Calculated properties

Crystal, Symmetry, Case, Functional, Work function [eV]
Sr2Pt4Ga3Al, P-4m2, "(001) surface, ending in Sr over Pt", r2SCAN meta-GGA, 2.05